Simulation summary

According to LDA, the point defect Sc_La[0] in LaScAl2O6 in Imm2, #44 (pure-element reservoirs, 40-atom supercell) (remark: doubtful: it includes the strain energy of another functional's geometry) has an E_f of 0.95 eV.

At the PBE level, the point defect V_N[0] (next to 3 Ge) in HfGe5N8 in I-4, #82 (pure-element reservoirs, 28-atom supercell) (remark: doubtful: it includes the strain energy of another functional's geometry) shows an E_f of 1.98 eV.

At the PET-MAD-S 1.6 (machine-learned potential) level, a neutral Pt vacancy in PtS in P42/mmc (under -0.75% of biaxial strain in the (001) plane, 32-atom cell, S-rich) shows an E_f of 1.00 eV.

At the MACE-MPA-0 (machine-learned potential) level, the point defect Zr_Ti[0] in ZrTi2N3 in P-3m1, #164 (pure-element reservoirs, 24-atom supercell) shows an E_f of 0.46 eV.

According to SCC-DFTB+LJ (tight binding), the point defect C_i[0] in 2H graphite (carbon) (pure-element reservoirs, 48-atom supercell) (remark: doubtful: it includes the strain energy of another functional's geometry) has an E_f of 8.21 eV.

According to r2SCAN, a neutral Br vacancy in CsVBr3 in P63/mmc (30-atom cell, from the pure elements) (remark: not the ground state) has an E_f of 3.73 eV.

At the PBEsol level, the point defect Ge_i[0] in GeSi3 in R3, #146 (supercell size: 24 atoms, chemical potential limit: Si-rich) shows an E_f of 2.57 eV.

According to PBE, a neutral Nb vacancy in Nb2SC MAX phase in P63/mmc (32-atom cell, from the pure elements) (remark: doubtful: it includes the strain energy of another functional's geometry) has an E_f of 1.19 eV.

At the LDA level, the point defect Cu_i[0] in SnGeS3Se in C2/m, #12 (pure-element reservoirs, 24-atom supercell) shows an E_f of -0.57 eV.

At the PBEsol level, a neutral Nb vacancy in Ta2NbN3 in P-6 (36-atom cell, from the pure elements) shows an E_f of 4.35 eV.

According to PBE, a neutral Te vacancy in Y2TeSe in R-3m (28-atom cell, from the pure elements) (remark: doubtful: it includes the strain energy of another functional's geometry) has an E_f of 3.13 eV.

According to PBEsol, the point defect V_Ge[0] (site 1 of 2) in GeSiO4 in Cc, #9 (pure-element reservoirs, 24-atom supercell) (remark: doubtful: it includes the strain energy of another functional's geometry) has an E_f of 11.30 eV.

At the revPBE level, the point defect V_Pb[0] in Li2PbIn in P4/mmm, #123 (pure-element reservoirs, 32-atom supercell) (remark: doubtful: it includes the strain energy of another functional's geometry) shows an E_f of 0.63 eV.

At the PBE+D4 level, the point defect V_La[0] in anti-Th3P4-type La4Sb3 (supercell size: 28 atoms, chemical potential limit: La-rich) (remark: doubtful: it includes the strain energy of another functional's geometry) shows an E_f of 2.19 eV.

At the optB88-vdW level, the point defect V_O[0] (site 1 of 2) in BaSrHf2O6 in Cmmm, #65 (pure-element reservoirs, 30-atom supercell) (remark: doubtful: it includes the strain energy of another functional's geometry) shows an E_f of 7.35 eV.

At the PBE level, a neutral Ge vacancy (site 5 of 6) in Ge3Si in P3m1 (32-atom cell, Ge-rich) (remark: doubtful) shows an E_f of 2.21 eV.